Simulation summary

r²SCAN gives ErCu3O8Se2Cl (Pmmn) a vibrational free energy at 50 K of 61 meV atom⁻¹, a vibrational free energy at 100 K of 59 meV atom⁻¹, a vibrational free energy at 200 K of 46 meV atom⁻¹, a vibrational free energy at 298 K of 25 meV atom⁻¹, a vibrational free energy at 600 K of -75 meV atom⁻¹ and a vibrational free energy at 1000 K of -263 meV atom⁻¹. HSE06 + spin-orbit coupling predicts that p-type carriers in AlMg2SbO6 (R3) has a S (900 K, doping 1e+18 cm⁻³) of 883 μV/K, a S (900 K, doping 1e+19 cm⁻³) of 684 μV/K, a S (900 K, doping 1e+20 cm⁻³) of 486 μV/K and a S (900 K, doping 1e+21 cm⁻³) of 291 μV/K. r²SCAN gives PtMgSi (Pnma) a vibrational free energy at 50 K of 37 meV atom⁻¹, a vibrational free energy at 100 K of 34 meV atom⁻¹, a vibrational free energy at 200 K of 16 meV atom⁻¹, a vibrational free energy at 298 K of -11 meV atom⁻¹, a vibrational free energy at 600 K of -137 meV atom⁻¹ and a vibrational free energy at 1000 K of -362 meV atom⁻¹. r²SCAN gives In2Li3Na3F12 garnet (remark: without LO-TO splitting) a highest Γ-point phonon frequency of 599 cm⁻¹. r²SCAN predicts that SnCrAgS4 (Imma) has a root-mean-square displacement of Ag along one axis at 298 K of 0.120 Å, a root-mean-square displacement of Cr along one axis at 298 K of 0.081 Å, a root-mean-square displacement of Sn along one axis at 298 K of 0.090 Å and a root-mean-square displacement of S along one axis at 298 K of 0.088 Å. r²SCAN gives PdMg2La (Cmcm) a ħω_p,a of 4.1 eV, a plasma frequency along the b axis of 2.1 eV and a c-axis plasma frequency of 3.1 eV. r²SCAN predicts that Rb2Si4O9 (P63/m) (at T = 300 K) has a third- to second-order force ratio F_3/F_2 in percent at classical thermal displacements of 13, a Γ_4ph as a percentage of Γ_total for heat-carrying phonons of 7 and a percentage of lattice thermal conductivity from wave-like tunnelling of 11. r²SCAN+U gives Ni2Ra2RbF9 (R3m) (remark: without LO-TO splitting) a highest Γ-point phonon frequency of 477 cm⁻¹. r²SCAN predicts that InBiCa2O6 (P21/c) has a root-mean-square displacement of Ca along one axis at 298 K of 0.089 Å, a root-mean-square displacement of Bi along one axis at 298 K of 0.058 Å, a root-mean-square displacement of In along one axis at 298 K of 0.064 Å and a root-mean-square displacement of O along one axis at 298 K of 0.094 Å. r²SCAN+U and HSE06 predicts that Cr2InMnO6 (P1) (remark: signs depend on the cell's orientation) has a piezoelectric constant e31 of -0.10 C m⁻², a piezoelectric constant e32 of 0.02 C m⁻², a piezoelectric constant e33 of -0.93 C m⁻², a piezoelectric constant e34 of -0.36 C m⁻², a piezoelectric constant e35 of 0.02 C m⁻² and a piezoelectric constant e36 of 0.01 C m⁻². HSE06 + spin-orbit coupling predicts that CuAg2AsS4 (I-4) has an intrinsic carrier concentration at 900 K of 2e+16 cm^-3. r²SCAN+rVV10 gives PaCsOS2 (P21/m) (at T = 300 K) a third- to second-order force ratio F_3/F_2 in percent at classical thermal displacements of 19, a Γ_4ph as a percentage of Γ_total for heat-carrying phonons of 22 and a percentage of lattice thermal conductivity from wave-like tunnelling of 9. r²SCAN+U and HSE06 gives Mn3SiS2F6 (C2) a centre of the most intense infrared absorption band of 735 cm⁻¹, an intensity of the strongest infrared line of 919 km/mol, a ΣI_IR of 4595 km/mol and a wavenumber of the highest-lying longitudinal polar phonon of 798 cm⁻¹. r²SCAN predicts that NaSrP3O9 (P-1) has an electronic contribution to the dielectric constant of 2.45, an ionic part of the relative permittivity of 3.39, a refractive index (RI) of 1.57, an optical birefringence of 0.029, a normal-incidence reflectivity from ε_∞ of 0.049 and an electronic polarizability volume of 14.4 Å³ per formula unit. r²SCAN+rVV10 and r²SCAN predicts that Ca6Sb2AsP (P21/c) has a mean longitudinal optical phonon energy of 21 meV. r²SCAN+U predicts that La2NiSnO6 (P21/c) (at 600 K) has a κ_L along a in a single 100 nm grain of 2.1 W/mK, a b-axis lattice thermal conductivity of a single 100 nm grain of 1.8 W/mK and a lattice thermal conductivity κ_L of an individual 100 nm crystallite along the c axis of 2.0 W/mK. r²SCAN + spin-orbit coupling gives CuKO (I4/mmm) (remark: The undoped crystal's own electrons and holes change the coefficient by 10 μV/K or more up to 10¹⁸ per cm³ at 900 K, and the second set's often at heavier doping and lower temperature too. Those values hang on the gap, and on giving electrons and holes the same relaxation time. r2SCAN usually makes a gap too narrow; The holes are so heavy that they may hop rather than move in bands, which the calculation assumes) an undoped Seebeck coefficient at 900 K of -885 μV/K. r²SCAN+rVV10 predicts that AgInSiSe4 (I-4) has a vibrational free energy at 50 K of 29 meV atom⁻¹, a vibrational free energy at 100 K of 23 meV atom⁻¹, a vibrational free energy at 200 K of -1 meV atom⁻¹, a vibrational free energy at 298 K of -36 meV atom⁻¹, a vibrational free energy at 600 K of -186 meV atom⁻¹ and a vibrational free energy at 1000 K of -444 meV atom⁻¹. r²SCAN+rVV10 predicts that AgCuZnSnSe4 (I-4) (at 300 K) has a κ_L along a in a single 100 nm grain of 1.2 W/mK, a b-axis lattice thermal conductivity of a single 100 nm grain of 1.2 W/mK and a lattice thermal conductivity κ_L of an individual 100 nm crystallite along the c axis of 1.1 W/mK. r²SCAN + spin-orbit coupling gives electrons in MgF2 (Pbcn) a S (300 K, doping 1e+18 cm⁻³) of -413 μV/K, a S (300 K, doping 1e+19 cm⁻³) of -221 μV/K and a S (300 K, doping 1e+20 cm⁻³) of -72 μV/K. r²SCAN + spin-orbit coupling gives Ba2SrAl2As4 (C2/m) (remark: The undoped crystal's own electrons and holes change the coefficient by 10 μV/K or more up to 10¹⁸ per cm³ at 600 K and up to 10¹⁹ at 900 K, and the second set's often at heavier doping and lower temperature too. Those values, of which some even have their sign reversed, hang on the gap, and on giving electrons and holes the same relaxation time. r2SCAN usually makes a gap too narrow. HSE06 gives these bands a gap of 0.76 eV) a zero-doping Seebeck coefficient at 300 K in the third most conductive principal direction of 99 μV/K, a zero-doping Seebeck coefficient at 600 K in the third most conductive principal direction of 67 μV/K and a zero-doping Seebeck coefficient at 900 K in the third most conductive principal direction of 49 μV/K. r²SCAN+rVV10 gives MoWTeSe3 (P-6m2) (at T = 300 K) a lattice thermal conductivity κ_L of 28 W/mK, a κ_L (isotopically pure) of 30 W/mK, a lattice thermal conductivity including grain-boundary scattering (100 nm grains) of 13 W/mK, a lattice thermal diffusivity of 16 mm²/s, a C_V/V of 1.76 MJ/(m³ K) and a heat-capacity-weighted anharmonic linewidth-to-frequency ratio in percent of 0.30. r²SCAN predicts that TlBSe3 (Cc) (remark: signs depend on the cell's orientation) has a SHG tensor component d33 of 58.8 pm/V, a SHG tensor component d31 of -26.2 pm/V, a SHG tensor component d11 of 21.1 pm/V, a SHG tensor component d12 of 9.45 pm/V, a SHG tensor component d13 of 8.50 pm/V and a SHG tensor component d32 of -3.16 pm/V. r²SCAN+rVV10 predicts that yttrium oxynitrate (Pcca) has a root-mean-square displacement of Y along one axis at 298 K of 0.071 Å, a root-mean-square displacement of N along one axis at 298 K of 0.088 Å and a root-mean-square displacement of O along one axis at 298 K of 0.107 Å.